DFT results

With r²SCAN, we obtain for P₄ScY₃ in P2/c a minimum Sc–P interatomic distance of 2.73 angstrom and a minimum Y–P interatomic distance of 2.79 angstrom.